First-principles data

Within LDA (VWN), HfNbTa6Si8 (Amm2, no. 38) (remark: doubtful: it includes the strain energy of another functional's geometry) is found to have a mixing energy relative to NbTa3Si4 and HfTa3Si4 in the Pmm2 structure of 0.511 meV per atom.